When Al2 S1 Se2 (space group Cc, #9) (-2% biaxial strain parallel to (010)) is calculated with r2SCAN, the unit-cell parameter a is 11.42 Å, the unit-cell edge length b is 6.722 Å, the unit cell dimension c is 7.214 Å, the density is 3.421 g/cm3, the mean nearest-neighbour (NN) spacing is 2.274 Å and the shortest Se–neighbor distance in the first coordination shell is 2.408 Å.

We ran PBEsol on As3 Se2 (space group R-3m, #166) and found that its lowest zone-centre optic mode frequency (negative when imaginary) is 48.54 cm-1.